Simulation summary

formula & case & theory & remark & most stable defect charge state with the Fermi energy at the valence-band maximum of InP [e] & q (E$_{F}$ at InP CBM) [e] \\
\hline
an In dangling bond (backed by two P and one O) near the interface of Al2O3 on In-terminated InP(001) & 0.4 Å into the InP from interface 1, the upper cation-terminated (001) face of InP against Al2O3 & DFT (r2SCAN) & one site in one model; shallow levels aren't counted; includes a wider rearrangement of the stack & 1 & 0.00 \\